compound; symmetry; system; theory; remark; ΔE_sub [eV]
Pd5Se2; P-1; S substituting for Se, 1 in 8; PET-MAD-S 1.6 (machine-learned potential); -; -0.15
stibioclaudetite (SbAsO3); -; lead dopant on an antimony site, 1 in 8; MACE-MPA-0+D3(BJ) (machine-learned potential); -; 0.63
Sn2Ag5Au5; C2/m; cadmium dopant on a gold site (next to 7 Ag, 3 Au and 2 Sn), 1 in 15; r²SCAN+SOC; doubtful: it includes the strain energy of another functional's geometry; -0.05
chalcopyrite-type CuPN2; -; rhenium dopant on a phosphorus site, 1 in 10; vdW-DF-cx; doubtful: it includes the strain energy of another functional's geometry; 2.82
CuHf2As4; P-4m2; silver dopant on a copper site, 1 in 4; r2SCAN; -; 0.62
fluorite-type Sn2Pt; Fm-3m; lutetium dopant on a tin site, 1 in 16; r2SCAN; -; -2.11
Al2Ag6La; P4/mmm; tin dopant on an aluminum site, 1 in 8; PET-OMat-S (machine-learned potential); -; -0.16
Zn4RbP3; R-3m; antimony dopant on a phosphorus site (4-fold site), 1 in 12; PET-OMat-S (machine-learned potential); -; 0.86
Zr3HfCN3; P4mm; lead dopant on a zirconium site (next to 6 N), 1 in 12; PET-OMat-S (machine-learned potential); -; 6.64
Pt3Ge2; Cmcm; arsenic dopant on a germanium site (7-fold site), 1 in 12; r2SCAN; -; 0.51
Ga5BAs6; P1; silicon dopant on an arsenic site (site 5 of 6), 1 in 24; LDA; doubtful: it includes the strain energy of another functional's geometry; 0.66
Ni2Pt3Fe7; P2/m; cobalt dopant on an iron site (site 4 of 5), 1 in 14; HSE06; doubtful: the cells may be in different spin or electronic states, so their differences needn't come from the stated change; -0.17
AgAuLa6; C2/m; copper dopant on a silver site, 1 in 4; SevenNet-0 (machine-learned potential); -; 0.23
PdHf2Si2; Immm; aluminum dopant on a silicon site, 1 in 16; MACE-MPA-0 (machine-learned potential); -; 0.79
GaCr4W; F-43m; molybdenum dopant on a chromium site, 1 in 16; rev-vdW-DF2; doubtful: it includes the strain energy of another functional's geometry; 0.65
Pd4ScBa2Sb3; C222; rubidium dopant on a barium site, 1 in 6; PBEsol; -; 1.90